AgInBi (F-43m), neutral Bi vacancy, 24-atom cell, from the pure elements / GGA-PBEsol / formation enthalpy 0.7 eV